{"formula": "hexagonal thulium nickel telluride (Tm6NiTe2)", "sg": "No. 189", "xc": "r2SCAN meta-GGA", "heat of formation [eV atom⁻¹]": -0.78}
{"formula": "cubic samarium manganese oxide (Sm2Mn2O7)", "sg": "No. 227", "xc": "r2SCAN meta-GGA", "heat of formation [eV atom⁻¹]": -2.87}
{"formula": "orthorhombic praseodymium nickel antimonide (Pr5NiSb2)", "sg": "No. 55", "xc": "r2SCAN+rVV10", "heat of formation [eV atom⁻¹]": -0.84}
{"formula": "orthorhombic Ca2SiSe4", "sg": "No. 62", "xc": "r2SCAN meta-GGA", "heat of formation [eV atom⁻¹]": -1.55}
{"formula": "LiZn2AlSe4", "sg": "I-42m", "xc": "HSE06 hybrid DFT", "heat of formation [eV atom⁻¹]": -1.05}
{"formula": "monoclinic calcium cadmium oxide (Ca5CdO6)", "sg": "No. 12", "xc": "r2SCAN meta-GGA", "heat of formation [eV atom⁻¹]": -2.90}
{"formula": "tetragonal TlInTe2", "sg": "I4/mcm", "xc": "r2SCAN+rVV10", "heat of formation [eV atom⁻¹]": -0.48}
{"formula": "Fe6Ga2Al", "sg": "P-3m1", "xc": "r2SCAN meta-GGA", "heat of formation [eV atom⁻¹]": -0.07}
{"formula": "1T-NiTe2", "sg": "P-3m1", "experimental value": "formation enthalpy = -21 kcal/mol (298 K)", "xc": "r2SCAN+rVV10", "heat of formation [eV atom⁻¹]": -0.24}
{"formula": "RhTe2", "sg": "Pa-3", "xc": "DFT (PBEsol)", "heat of formation [eV atom⁻¹]": -0.44}
{"formula": "cubic ordered ZnTe0.25S0.75", "sg": "No. 215", "xc": "HSE06+D3", "heat of formation [eV atom⁻¹]": -0.80}
{"formula": "monoclinic Ge2Te3", "sg": "No. 12", "xc": "r2SCAN+D4", "heat of formation [eV atom⁻¹]": -0.01}